Q: What does r²SCAN+rVV10 with HSE06 band edges give for monolayer TiS3 on VTe2 (remark: this method failed a lab check: a barrier's change between two contacts, against spectra)?
A: The n-type SBH is 0.383 eV and the p-type SBH is 0.732 eV.

Q: What does r²SCAN with HSE06 band edges give for Be3W on amorphous SiO2 (remark: a learned potential made the glass; doubtful)?
A: The p-type SBH is 5.307 eV.

Q: What does HSE06 hybrid DFT give for interstitial hydrogen impurity at the interface between Au(001) and InP(001) (2D concentration of 1.43×10¹⁴ atoms per cm²) (remark: an idealized interface; the same calculation in r2SCAN failed its lab check on Si and Ge)?
A: The interfacial segregation energy relative to bulk InP is -1.51 eV, the dopant segregation energy (interface minus Au bulk) is -0.65 eV and the E(solute in Au) − E(solute in InP) is -0.87 eV.

Task: estimate the r²SCAN with HSE06 band edges result for V3Si on Si(110), with segregated Ge (remark: this method failed its lab check).
Answer: n-type SBH 0.42 eV and p-type SBH 0.70 eV